Compound  Symmetry  System  Method  Theoretical energy band gap [eV]
W$_4$SeS$_2$Te$_5$  Cm  -  HSE06  1.15
CsRbBi$_2$S$_4$(100)  C2  7.8 Å film  HSE06  2.50
Fe$_4$CoAl$_2$(0001)  R-3m  17.3 Å film  vdW-DF2  0.00
Fe4Pt  I4/m  -  HSE06  0.00